{"compound": "indium metal", "space_group": "Cmcm", "method": "DFT (PBEsol)", "remark": "without LO-TO splitting", "top optical phonon [cm⁻¹]": 114}